Calculated properties

DFT-PBEsol gives the band of the O-H stretch of weakly hydrogen-bonded OH bonded to Si (one mode per cell) at the reacting site before the step O-SiMe3* + ZrCp(NMe2)3 → O-Zr(C5H5)(NMe2)2* + SiMe3(NMe2) (earlier: SiMe3(NMe2) binds at O-H and loses NMe2 as HNMe2) on α-cristobalite SiO2(101) with 4.9 single silanols per nm² (1.6 nm² cell) a bond length averaged over the stretching bonds of 0.985 Å.